formula; symmetry; method; result
ordered Mg0.5Zn0.5Te; No. 31; DFT (PBEsol); "shear modulus (Hill average) 16.37 GPa; Young's modulus (Hill average) 43.56 GPa; Poisson's ratio (Hill average) 0.330; longitudinal speed of sound in a polycrystal 3.715 km/s; transverse speed of sound in a polycrystal 1.870 km/s; elastic Debye temperature 199.7 K"
Na3BrI2; I4/mmm; PET-OMAD-S (machine-learned potential); "shear modulus (Hill average) 10.00 GPa; Young's modulus (Hill average) 25.02 GPa; elastic constant C11 28.95 GPa; elastic constant C12 13.93 GPa; elastic constant C13 6.83 GPa; elastic constant C33 37.73 GPa"
B8P2As2BiSb3; Pm; PET-OMAD-S (machine-learned potential); "shear modulus (Hill average) 79.14 GPa; Young's modulus (Hill average) 194.0 GPa; highest zone-centre vibration of the computed cell 762.2 cm⁻¹; energy of mixing from B4PAsSb2 and B4PAsBi2 in the R3m structure 0.445 meV/atom; Poisson's ratio (Hill average) 0.226; longitudinal speed of sound in a polycrystal 6.157 km/s"
BaBi2O6; P-31m; DFT (PBEsol); "shear modulus (Hill average) 30.76 GPa; Young's modulus (Hill average) 81.15 GPa; elastic constant C11 154.2 GPa; elastic constant C12 83.94 GPa; elastic constant C13 44.06 GPa"
Ir2Ca5SrO12; No. 1; MACE-MPA-0 (machine-learned potential); "shear modulus (Hill average) 35.43 GPa; Young's modulus (Hill average) 94.28 GPa; highest zone-centre vibration of the computed cell 641.1 cm⁻¹; Poisson's ratio (Hill average) 0.331; longitudinal speed of sound in a polycrystal 5.334 km/s; transverse speed of sound in a polycrystal 2.684 km/s"
AuPdSb2; No. 164; MACE-MPA-0 (machine-learned potential); "shear modulus (Hill average) 20.29 GPa; Young's modulus (Hill average) 56.40 GPa; elastic constant C11 109.9 GPa; elastic constant C12 78.86 GPa; elastic constant C13 63.43 GPa; elastic constant C33 137.7 GPa"
CaAuBi2; P4/nmm; PET-MAD-S 1.6 (machine-learned potential); "shear modulus (Hill average) 16.10 GPa; Young's modulus (Hill average) 43.51 GPa; elastic constant C11 75.60 GPa; elastic constant C12 38.95 GPa; elastic constant C13 36.75 GPa; elastic constant C33 63.93 GPa"
LaSbO4; No. 15; SevenNet-0 (machine-learned potential); "shear modulus (Hill average) 55.52 GPa; Young's modulus (Hill average) 144.4 GPa; Poisson's ratio (Hill average) 0.300; longitudinal speed of sound in a polycrystal 5.570 km/s; transverse speed of sound in a polycrystal 2.976 km/s; elastic Debye temperature 407.4 K"
Hf2Co4Si3Ge; No. 38; SevenNet-l3i5 (machine-learned potential); "shear modulus (Hill average) 54.43 GPa; Young's modulus (Hill average) 148.6 GPa; highest zone-centre vibration of the computed cell 457.9 cm⁻¹; energy of mixing from Co2HfSi2 and Co2HfGe2 in the I4/mmm structure -10.05 meV/atom; Poisson's ratio (Hill average) 0.365; longitudinal speed of sound in a polycrystal 5.301 km/s"
Zr2S; P-3m1; PET-MAD-S 1.6 (machine-learned potential); "shear modulus (Hill average) 58.04 GPa; Young's modulus (Hill average) 151.9 GPa; elastic constant C11 211.0 GPa; elastic constant C12 82.77 GPa; elastic constant C13 99.24 GPa; elastic constant C33 204.1 GPa"
Hf4Pt4ZnCd3; P-1; PET-OMat-S (machine-learned potential); "shear modulus (Hill average) 48.13 GPa; Young's modulus (Hill average) 130.1 GPa; highest zone-centre vibration of the computed cell 201.9 cm⁻¹; energy of mixing from HfPtZn and HfPtCd in the Cmcm structure 16.71 meV/atom; Poisson's ratio (Hill average) 0.352; longitudinal speed of sound in a polycrystal 3.866 km/s"